Simulation summary

| compound | space group | case | method | remark | core-level Ga 2p binding-energy shift (relative to the perfect crystal) [eV] |
|---|---|---|---|---|---|
| indium gallium zinc oxide | P2/m, no. 10 | substitutional Rh impurity at the Ga site, Ga and Zn ordered in rows, charge +2, atom: Ga with 5 O at 1.86 to 2.42 Å, 3.2 Å from the defect | PBEsol ΔSCF on r2SCAN geometries | such values missed their lab check, which had only other elements | 0.80 |